Compound  Space group  Case  Functional  Remark  Result
titanium silicide TiSi  Cmmm, orthorhombic  -  LDA  -  DOS within ~0.2 eV of EF 0.551 states/eV per atom
strontium magnesium iridium oxide Sr2MgIrO6  Fm-3m, cubic  -3.6% biaxial strain in the (001) plane  PBEsol  not the ground state  DOS within ~0.2 eV of EF 0.601 states/eV per atom; electron spin polarization in an energy window around EF 1.31 %; largest single-site spin moment (m_max) 0.508 Bohr magnetons
CoNiSi4  P4/mmm  +1% biaxial strain in the (001) plane  PBEsol  -  DOS within ~0.2 eV of EF 0.182 states/eV per atom; total energy per atom referenced to zero strain 1.975 meV atom⁻¹; mean in-plane stress σ∥ (positive = tensile) 2.353 GPa
Ge4Pb2SiSn  Amm2, orthorhombic  -  LAK  doubtful: the average over energy may be far from the value at the Fermi level itself, and can even change the other way  DOS within ~0.2 eV of EF 0.053 states/eV per atom
ZrTiSi4  F222  -  revPBE  -  DOS within ~0.2 eV of EF 0.357 states/eV per atom
GeSb2Se2Te2  R-3m, rhombohedral  +3% biaxial strain in the (0001) plane  PBEsol  -  DOS within ~0.2 eV of EF 0.186 states/eV per atom; total energy per atom referenced to zero strain 10.65 meV atom⁻¹; mean in-plane stress σ∥ (positive = tensile) 2.073 GPa
IrCu2Al3 intermetallic  Fmm2, orthorhombic  -  r2SCAN  -  DOS within ~0.2 eV of EF 0.305 states/eV per atom
cubic O3SrV  Pm-3m, cubic  -  PBE+U  -  DOS within ~0.2 eV of EF 0.284 states/eV per atom; electron spin polarization in an energy window around EF 100 %
cadmium hydride CdH2  Fm-3m, cubic  -  r2SCAN  -  DOS within ~0.2 eV of EF 0.260 states/eV per atom; average Fermi velocity 4.320 10⁵ m/s
Ag  Im-3m  -  WC+SOC  -  DOS within ~0.2 eV of EF 0.293 states/eV per atom; average Fermi velocity 13.59 10⁵ m/s
ordered Pt2Ge1.5Si1.5  P-6m2, hexagonal  +3% uniaxial strain along [11-20], other dimensions held  PBEsol  -  DOS within ~0.2 eV of EF 0.365 states/eV per atom
Ag3Pt intermetallic  Pm-3m, cubic  +2.25% biaxial strain in the (001) plane  r2SCAN  doubtful  DOS within ~0.2 eV of EF 0.243 states/eV per atom